Simulation summary

Calculations on orthorhombic TaB (Cmcm) with r2SCAN meta-GGA yield a root-mean-square Fermi velocity of 7.52 10⁵ m/s, a plasma frequency along a of 4.40 eV, a plasma frequency along b of 5.41 eV and a plasma frequency along c of 5.48 eV.

Calculations on monoclinic Zr8C3N4 (C2/m) with r2SCAN meta-GGA yield a root-mean-square Fermi velocity of 6.08 10⁵ m/s, a plasma frequency along a of 3.72 eV, a plasma frequency along b of 3.57 eV and a plasma frequency along c of 3.47 eV.

With r2SCAN meta-GGA, we obtain for orthorhombic Ti5P3 (Pnma) a root-mean-square Fermi velocity of 1.88 10⁵ m/s, a plasma frequency along a of 1.66 eV, a plasma frequency along b of 1.98 eV and a plasma frequency along c of 1.93 eV.

Calculations on monoclinic Sr2Ir2Ge (C2/c) with r2SCAN meta-GGA yield a root-mean-square Fermi velocity of 3.70 10⁵ m/s, a plasma frequency along a of 1.28 eV, a plasma frequency along b of 1.31 eV and a plasma frequency along c of 2.54 eV.

With r2SCAN meta-GGA, we obtain for trigonal Ba2MgSn6 (P-3m1) a root-mean-square Fermi velocity of 7.64 10⁵ m/s, a plasma frequency along a of 5.14 eV, a plasma frequency along b of 5.14 eV and a plasma frequency along c of 2.55 eV.

Calculations on hexagonal Li2ZnSi (P63/mmc) with r2SCAN meta-GGA yield a root-mean-square Fermi velocity of 7.74 10⁵ m/s, a plasma frequency along a of 3.40 eV, a plasma frequency along b of 3.40 eV and a plasma frequency along c of 1.74 eV.

Calculations on rhombohedral SrY4Se5 (R-3m) with r2SCAN meta-GGA yield a root-mean-square Fermi velocity of 5.94 10⁵ m/s.

Calculations on rhombohedral CoNiSi4 (R-3m) with r2SCAN meta-GGA yield a root-mean-square Fermi velocity of 9.60 10⁵ m/s.

With r2SCAN meta-GGA, we obtain for orthorhombic Ti2Pd3 (Cmcm) a root-mean-square Fermi velocity of 2.84 10⁵ m/s, a plasma frequency along a of 2.68 eV, a plasma frequency along b of 3.08 eV and a plasma frequency along c of 3.24 eV.

With r2SCAN meta-GGA, we obtain for hexagonal Ba3CaGa3 (P63/mmc) a root-mean-square Fermi velocity of 2.68 10⁵ m/s, a plasma frequency along a of 1.89 eV, a plasma frequency along b of 1.89 eV and a plasma frequency along c of 1.66 eV.

Calculations on tetragonal Ca5Sn3H (I4/mcm) with r2SCAN meta-GGA yield a root-mean-square Fermi velocity of 2.00 10⁵ m/s, a plasma frequency along a of 1.29 eV, a plasma frequency along b of 1.29 eV and a plasma frequency along c of 2.06 eV.

With r2SCAN meta-GGA, we obtain for hexagonal TaSi2 a root-mean-square Fermi velocity of 4.91 10⁵ m/s, a plasma frequency along a of 3.34 eV, a plasma frequency along b of 3.34 eV and a plasma frequency along c of 4.20 eV.

With r2SCAN meta-GGA, we obtain for CuAu-I-type MnPd a root-mean-square Fermi velocity of 6.16 10⁵ m/s, a plasma frequency along a of 2.90 eV, a plasma frequency along b of 2.90 eV and a plasma frequency along c of 2.53 eV.

With r2SCAN meta-GGA, we obtain for Zr2PTe (R3m) a root-mean-square Fermi velocity of 5.73 10⁵ m/s, a plasma frequency along a of 4.51 eV, a plasma frequency along b of 4.51 eV and a plasma frequency along c of 4.57 eV.

Calculations on tetragonal Cr5B3 (I4/mcm) with r2SCAN meta-GGA yield a root-mean-square Fermi velocity of 3.10 10⁵ m/s, a plasma frequency along a of 4.19 eV, a plasma frequency along b of 4.19 eV and a plasma frequency along c of 4.76 eV.

Calculations on tetragonal AgSnTe2 (P4/mmm) with r2SCAN meta-GGA yield a root-mean-square Fermi velocity of 6.91 10⁵ m/s, a plasma frequency along a of 4.47 eV, a plasma frequency along b of 4.47 eV and a plasma frequency along c of 5.65 eV.

Calculations on Ti2AlC MAX phase (P63/mmc) with r2SCAN meta-GGA yield a root-mean-square Fermi velocity of 5.18 10⁵ m/s, a plasma frequency along a of 4.57 eV, a plasma frequency along b of 4.57 eV and a plasma frequency along c of 2.23 eV.

Calculations on Y2Rh3In (P-3m1) with r2SCAN meta-GGA yield a root-mean-square Fermi velocity of 4.38 10⁵ m/s, a plasma frequency along a of 2.98 eV, a plasma frequency along b of 2.98 eV and a plasma frequency along c of 2.86 eV.

With r2SCAN meta-GGA, we obtain for hexagonal Sc2AsSe (P63/mmc) a root-mean-square Fermi velocity of 4.35 10⁵ m/s, a plasma frequency along a of 4.19 eV, a plasma frequency along b of 4.19 eV and a plasma frequency along c of 1.91 eV.

Calculations on orthorhombic CaNiIn2 (Cmcm) with r2SCAN meta-GGA yield a root-mean-square Fermi velocity of 6.10 10⁵ m/s, a plasma frequency along a of 4.63 eV, a plasma frequency along b of 3.71 eV and a plasma frequency along c of 5.24 eV.

With r2SCAN meta-GGA, we obtain for L10 PdZn a root-mean-square Fermi velocity of 12.05 10⁵ m/s, a plasma frequency along a of 6.36 eV, a plasma frequency along b of 6.36 eV and a plasma frequency along c of 9.26 eV.

Calculations on YCu4Zn2 (I4/mmm) with r2SCAN meta-GGA yield a root-mean-square Fermi velocity of 5.98 10⁵ m/s, a plasma frequency along a of 5.59 eV, a plasma frequency along b of 5.59 eV and a plasma frequency along c of 5.40 eV.

Calculations on cubic Ag2Si (Fm-3m) with r2SCAN meta-GGA yield a root-mean-square Fermi velocity of 11.47 10⁵ m/s, a plasma frequency along a of 8.40 eV, a plasma frequency along b of 8.40 eV and a plasma frequency along c of 8.40 eV.

Calculations on trigonal Sc2Rh3Zn (P-3m1) with r2SCAN meta-GGA yield a root-mean-square Fermi velocity of 7.29 10⁵ m/s, a plasma frequency along a of 4.72 eV, a plasma frequency along b of 4.72 eV and a plasma frequency along c of 4.46 eV.